Cd2SnGeAs4 [P-42m] was studied in WC (remark: doubtful: it includes the strain energy of another functional's geometry), where its E_mix (ref. CdGeAs₂ and CdSnAs₂, both P4̄m2) equals 2.169 meV per atom.